DFT results

With r2SCAN on HSE06 geometries, we obtain for Ir_{Si} in β-Si3N4 (charge 0, spin 1/2, about Cs symmetry, nucleus: N with 2 Si at 1.69 to 1.71 Å and 1 Ir at 1.97 Å, 1.97 Å from the atom with the most spin, mean of 2 alike) a CQ(¹⁴N) of -2.62 MHz and a spin density integrated over the atom's Voronoi cell of 0.097 electrons. Calculations on O on N's site next to a vacancy of B in BN (F-43m) (charge +1, spin 3/2, about C3v symmetry, nucleus: N with 4 B at 1.57 Å, 2.41 Å from the atom with the most spin, mean of 3 alike) with r2SCAN on HSE06 geometries (remark: a state with opposed spins is lower; not HSE06's ground state) yield a CQ(¹⁴N) of 0.40 MHz and a spin density integrated over the atom's Voronoi cell of 0.061 electrons. With r2SCAN on HSE06 geometries, we obtain for the Mg_{Al}–N_{O} center in theta-Al2O3 (charge +1, spin 1/2, on the O site with 3 Al at a mean 1.83 Å and the Al site with 6 O at a mean 1.93 Å, about C1 symmetry, nucleus: N with 1 O at 1.38 Å and 2 Al at 1.91 to 2.10 Å, part of the defect and with the most spin) a CQ(¹⁴N) of -6.93 MHz and a spin density integrated over the atom's Voronoi cell of 0.706 electrons. With r2SCAN on HSE06 geometries, we obtain for the Hf_{Al}–Zn_{Al} center in wurtzite AlN (charge -1, spin 1/2, about Cs symmetry, nucleus: N with 3 Al at 1.87 to 1.89 Å and 1 Hf at 2.13 Å, 2.13 Å from the atom with the most spin) a CQ(¹⁴N) of 0.57 MHz and a spin density integrated over the atom's Voronoi cell of 0.051 electrons.